Within SevenNet-0 (machine-learned potential), Co<sub>2</sub>Ni<sub>3</sub>Ru<sub>2</sub> (space group Cmmm) is found to have a formation energy of 0.2 eV/atom.
Mg<sub>2</sub>Pb<sub>2</sub>Se<sub>5</sub>Sn (space group R3m) was studied in DFT (PBEsol), where its formation energy equals -0.8 eV/atom.
Within hybrid DFT (HSE06), ordered CaHf<sub>0.5</sub>Ti<sub>0.5</sub>O<sub>3</sub> (space group P4/mcc) is found to have a formation energy of -3.4 eV/atom.
Ag2CdSnSe2Te2 (space group Aem2) was studied in DFT (r2SCAN), where its formation energy equals -0.3 eV/atom.
FeGe<sub>2</sub> (space group P4/mmm) (spins ferromagnetic) was studied in DFT (r2SCAN) (remark: doubtful), where its formation energy equals 0.1 eV/atom.
PbSn2MgTe4 (space group Pmm2) was studied in DFT (r2SCAN), where its formation energy equals -0.5 eV/atom.
Within hybrid DFT (HSE06), Mo<sub>5</sub>NbTa<sub>2</sub> (space group I4/mmm) is found to have a formation energy of -0.2 eV/atom.
Li2CdGeSe3Te (space group Cm) was studied in optB88-vdW (remark: doubtful: it includes the strain energy of another functional's geometry), where its formation energy equals -0.7 eV/atom.
Cl<sub>6</sub>MgSn (space group R-3) was studied in SevenNet-0 (machine-learned potential), where its formation energy equals -1.3 eV/atom.
Si4Ge7C5 (space group Pm) was studied in PET-OMat-S (machine-learned potential), where its formation energy equals 0.5 eV/atom.
Within vdW-DF3-opt2, S<sub>7</sub>Sb<sub>4</sub>Si (space group P-3m1) is found to have a formation energy of -0.3 eV/atom.
Within WC, CsVBr6 (space group F-43m) (remark: doubtful: it includes the strain energy of another functional's geometry) is found to have a formation energy of -1.1 eV/atom.